[r2SCAN+D4] vanadium(V) oxide (V2O5) (space group C2/m, #12): density = 3.00 g/cm³, energy above competing phases = 52 meV/atom; vs observed: V2O5 (Pmmn): density = 3.357 g/cm³
[r2SCAN+rVV10] SnGe9 (space group P2/c), (011) surface: surface energy = 1.16 J/m2
[r²SCAN] Zr36Au16C18PS (space group Pm, #6): net magnetic moment = 0.00 μB/atom
[r²SCAN] Nb8Ga3C7 (space group R-3m, #166): density = 7.32 g/cm³, energy above competing phases = 27 meV/atom, cohesive energy = 6.84 eV/atom, states at Fermi level = 0.34 per eV per atom
[r²SCAN] Ru2Si (space group P-62m): spin polarisation of the current, negative for the minority spin = 14 %, lowest plasma frequency of any direction = 1.99 eV, highest plasma frequency of any direction = 2.95 eV, resistivity times mean free path = 21.9 10⁻¹⁶ Ω m², resistivity times mean free path, along the best axis = 13.9 10⁻¹⁶ Ω m², resistivity times mean free path, along the worst axis = 30.9 10⁻¹⁶ Ω m²
[r2SCAN+D4] AgHf2Te2 (space group I4/mmm, #139): formation energy = -0.48 eV/atom
[r²SCAN] Mn7Fe5Ge6 (space group Amm2, #38): net magnetic moment = 1.81 μB/atom
[r²SCAN] YThSi2 (space group P2_1/m, #11): volume = 23.1 Å³/atom
[HSE06] Ca2Be2As2S (space group R-3m, #166): calculated band gap = 1.44 eV
[r²SCAN] Li4NBr (space group P4/mmm, #123): bulk modulus = 45 GPa
[r2SCAN+rVV10] Rb2CuAl4Si2 (space group I4/mmm, #139): shear modulus = 22 GPa, Young's modulus = 54 GPa
[r²SCAN] Zr16N17 (space group P-1): formation energy = -1.92 eV/atom